crystal & space group & case & method & cubic forces at classical thermal displacements percent of harmonic & four phonon percent of heat carrying phonons scattering & tunnelling percent of conductivity \\
\hline
Sr2MgAs2 & Cmc21 & at 300 K & r2SCAN+rVV10 & 17 & 5 & 4 \\